Computed values

Within AM05, Sr2CuAsO (space group P2_1/m) (remark: doubtful: it includes the strain energy of another functional's geometry) is found to have a ΔE_f of -1.42 eV atom⁻¹.
La2NiRuO6 (space group P21/c) was studied in PBEsol, where its ΔE_f equals -2.24 eV atom⁻¹.
Within LDA, Sb3AsS6 (space group P2_1/m) (remark: doubtful: it includes the strain energy of another functional's geometry) is found to have a ΔE_f of -0.30 eV atom⁻¹.
SnSb3Te6 (space group Cm) was studied in MACE-MPA-0 (machine-learned potential) (remark: doubtful: it includes the strain energy of another functional's geometry), where its ΔE_f equals -0.19 eV atom⁻¹.
Within r²SCAN, Hf5ZrO2 (space group C2) is found to have a ΔE_f of -1.52 eV atom⁻¹.
Within LDA, Bi2Ge3O9 (space group P6_3/m) (remark: doubtful: it includes the strain energy of another functional's geometry) is found to have a ΔE_f of -1.84 eV atom⁻¹.
Cs2Cu2Cd2SeS3 (space group Cm) was studied in PET-OMAD-S (machine-learned potential), where its ΔE_f equals -0.70 eV atom⁻¹.
KNa2Pb2Cl8 (space group P-1) was studied in r²SCAN, where its ΔE_f equals -1.55 eV atom⁻¹.
Within PET-OMat-S (machine-learned potential), Ti5Se4 (space group I4/m) is found to have a ΔE_f of -1.06 eV atom⁻¹.
Within PBEsol, Ti3Pt4Bi4 (space group I-42m) is found to have a ΔE_f of -0.50 eV atom⁻¹.
ReO3 (space group P6/mmm) was studied in LDA (remark: doubtful: it includes the strain energy of another functional's geometry), where its ΔE_f equals -1.67 eV atom⁻¹. Experiment gives ReO3 (Pm-3m) a formation enthalpy of -611.3 kJ/mol (298 K).
YZr5N6 (space group C2/m) was studied in r²SCAN, where its ΔE_f equals -1.95 eV atom⁻¹.
MgCd3Zn2Se6 (space group Cm) was studied in PBEsol, where its ΔE_f equals -0.68 eV atom⁻¹.
CsCOF3 (cesium trifluoromethoxide) (space group P2_1/c) was studied in LDA (remark: doubtful: it includes the strain energy of another functional's geometry), where its ΔE_f equals -2.20 eV atom⁻¹.
Within HSE06, Ca2AgPdZn (space group C2/c) is found to have a ΔE_f of -0.51 eV atom⁻¹.
Within HSE06, Ir2PdGa3 (space group P4/mmm) (remark: doubtful: it includes the strain energy of another functional's geometry) is found to have a ΔE_f of -0.64 eV atom⁻¹.
Within SevenNet-l3i5 (machine-learned potential), BaGe7As6P6 (space group P-1) is found to have a ΔE_f of -0.15 eV atom⁻¹.
Within vdW-DF3-opt1, Ba2Au3Ge (space group Pmm2) (remark: doubtful: it includes the strain energy of another functional's geometry) is found to have a ΔE_f of -0.69 eV atom⁻¹.
ScCuSeS (space group Cm) was studied in MACE-MPA-0 (machine-learned potential), where its ΔE_f equals -1.20 eV atom⁻¹.
BaRhCu2 (space group R-3m) was studied in PET-OMAD-S (machine-learned potential), where its ΔE_f equals -0.03 eV atom⁻¹.
Within MACE-MPA-0 (machine-learned potential), Sc2Ag3Ga2 (space group Cmmm) is found to have a ΔE_f of -0.33 eV atom⁻¹.
NiSe (space group R-3m) was studied in r2SCAN+D3(BJ), where its ΔE_f equals -0.30 eV atom⁻¹. In the lab, NiSe (phase not stated) shows a formation enthalpy of -14.7 kcal/mol (precipitated).
Within LDA, RuPt7Al8 (space group Pm-3m) (remark: doubtful: it includes the strain energy of another functional's geometry) is found to have a ΔE_f of -0.94 eV atom⁻¹.
MgZnGeSiO6 (space group Cc) was studied in PBEsol, where its ΔE_f equals -2.28 eV atom⁻¹.